Within hybrid DFT (HSE06), BaAcTcN4 in P21/m is found to have a calculated least direct gap of 2.92 eV, a calculated band gap with spin-orbit coupling of 2.77 eV and a calculated least direct gap with spin-orbit coupling of 2.90 eV.